Simulation summary

With HSE06, we obtain for a Zn interstitial defect in cubic CdS (space group F-43m) a distance from the Zn atom to its nearest neighbour, S (charge +2) of 2.39 Å. With DD-RSH-CAM, we obtain for a Zn-on-Mo substitution in 3R-MoS2 (space group R3m) a distance from the Zn atom to its nearest neighbour, S (charge -3) of 2.46 Å and a displacement of the Zn atom from the lattice site (charge -3) of 0.02 Å.